Computed values

Q: What does SCAN give for MoHfS4 in Cmmm, orthorhombic (remark: doubtful: it includes the strain energy of another functional's geometry)?
A: The formation energy is -1.00 eV/atom.

Task: estimate the PBE+D3(BJ) result for CdBeSSe in P3m1, trigonal (remark: doubtful: it includes the strain energy of another functional's geometry).
Answer: formation energy -0.58 eV/atom